Calculated properties

transition-state theory on r2SCAN+rVV10 gives the reaction [C5H7O2]* + Hf(NMe2)4 → NMe2* + [C5H7O2]Hf(NMe2)3* (Hf(NMe2)4 = tetrakis(dimethylamido)hafnium) at a full inhibitor layer of acetylacetone (enol) (bound by Hacac → C5H7O2* + ½ H2; 2.7 per nm²), less one molecule per cell, on bare Cu(111) (1.48 nm² cell, gas at 10 Pa) (remark: not checked against measurements; a product has no bond to the surface, and might desorb; from a constrained structure, not a true saddle; with estimated vibrations) a log10 of the backward rate constant (s⁻¹) at 250 °C of 6.9.